Simulation summary

orthorhombic Ge4SSe2Te (Pmmm, orthorhombic) was studied in PET-OMat-S (machine-learned potential), where its cell volume per atom equals 23.2 Å^3/atom.